First-principles data

Within OFR2, the (100) surface of Ga5Al7 (space group C2/m) (6.6 Å film) is found to have a work function of 4.29 eV.

The (110) surface of MnNi2Al3 (space group P4/mmm) (5.9 Å film) was studied in optPBE-vdW, where its work function equals 4.83 eV.

The (100) surface of FeCoPt2 (space group I4/mmm) (7.5 Å film) was studied in HSE06, where its work function equals 4.74 eV.

Within HISS, a (001)-oriented monoclinic FePTe surface (space group P21/c) (11.0 Å thin film) is found to have a work function of 4.83 eV.

a (100)-oriented tetragonal Cu8Al surface (space group I4/mmm) (7.6 Å thin film) was studied in r2SCAN+D3(BJ)-ATM, where its work function equals 4.48 eV.

Within LDA, a (001)-oriented orthorhombic NbNi2 surface (space group Cmcm) (11.0 Å thin film) is found to have a work function of 4.58 eV.

a (10-10)-oriented hexagonal Ca3Au2AgIn3 surface (space group P-62m) (13.7 Å thin film) was studied in HSE06, where its work function equals 3.16 eV.

a (001)-oriented orthorhombic Au5Ag6Ga surface (space group Immm) (17.9 Å thin film) was studied in HISS, where its work function equals 4.48 eV.

a (11-20)-oriented trigonal BaSbAs surface (space group P3m1) (7.2 Å thin film) was studied in r²SCAN, where its work function equals 3.13 eV.

Within LDA, a (11-20)-oriented trigonal BaCaCu2Si2 surface (space group P-3m1) (4.1 Å thin film) is found to have a work function of 3.30 eV.

Within HISS, a sheet of GeSbTe3 is found to have a work function of 5.22 eV.

a (100)-oriented tetragonal SrRuIrGa2 surface (space group I-4m2) (10.6 Å thin film) was studied in MS1, where its work function equals 3.87 eV.

Within r²SCAN, a (001)-oriented tetragonal Ta2W surface (space group I4/mmm) (4.9 Å thin film) (remark: doubtful) is found to have a work function of 3.59 eV.

Within r²SCAN, a (11-20)-oriented rhombohedral Ti2Mo3 surface (space group R-3m) (8.8 Å thin film) is found to have a work function of 4.63 eV.

a (110)-oriented cubic MgScAu2 surface (space group Fm-3m) (9.3 Å thin film) was studied in PBEsol, where its work function equals 3.80 eV.

a (100)-oriented tetragonal SrMgZnGa2 surface (space group I-4m2) (6.5 Å thin film) was studied in HSE12s, where its work function equals 3.48 eV.

a (100)-oriented tetragonal Li2InSbSe4 surface (space group I-4m2) (13.9 Å thin film) was studied in LDA (remark: doubtful), where its work function equals 5.00 eV.

Within HSE12s, a (100)-oriented slab of CaVO3 (ca. 8 Å thick, outermost oxygen exchanged for sulfur) (remark: doubtful: this k-mesh is coarse for a metal) is found to have a work function of 6.09 eV.

Within EV93, a (001)-oriented orthorhombic Ir2Ni surface (space group Immm) (11.7 Å thin film) is found to have a work function of 4.04 eV.

Within PBEsol, a (0001)-oriented hexagonal Pd3In surface (space group P63/mmc) (9.1 Å thin film) is found to have a work function of 4.95 eV.

a (11-20)-oriented WC-type ruthenium monoboride surface (7.1 Å thin film) was studied in PBEsol, where its work function equals 4.43 eV.

Within HSE06, a (010)-oriented orthorhombic Lu2Pt surface (space group Pnma) (6.9 Å thin film) is found to have a work function of 3.33 eV.

Within r²SCAN, a (100)-oriented slab of Fe5Pt5Pd2 (ca. 12 Å thick, in the ordered crystal's own setting, outermost Fe sites occupied by Co) is found to have a work function of 4.98 eV.

a (11-20)-oriented hexagonal GdGa2 surface (space group P6/mmm) (6.3 Å thin film) was studied in r²SCAN, where its work function equals 4.25 eV.

a (11-20)-oriented rhombohedral RhCo3Pt surface (space group R3m) (5.2 Å thin film) was studied in r²SCAN, where its work function equals 4.60 eV.

Within HSE06, a (100)-oriented slab of BaInP (around 8 Å in thickness, indices relative to the ordered structure's axes) is found to have a work function of 3.29 eV.

Within HSE06, a (110)-oriented Heusler ScPd2In surface (6.9 Å thin film) is found to have a work function of 4.16 eV.

Within PBEsol, a (001) film of BaRhIn2 (about 8 Å thick, with Al for the outermost In) is found to have a work function of 3.66 eV.

a (010)-oriented monoclinic CaCoTeO5 surface (space group C2/c) (9.2 Å thin film) was studied in PBEsol, where its work function equals 4.91 eV.

Within HISS, the (110) surface of Ti5Ni3 (space group P4/mmm) (6.3 Å film) is found to have a work function of 3.85 eV.

Within r2SCAN+rVV10, a (11-20)-oriented hexagonal MoRu2Co surface (space group P-6m2) (4.0 Å thin film) is found to have a work function of 4.17 eV.

a (100)-oriented monoclinic Pt10GeSi4 surface (space group C2/m) (10.2 Å thin film) was studied in MS1, where its work function equals 5.34 eV.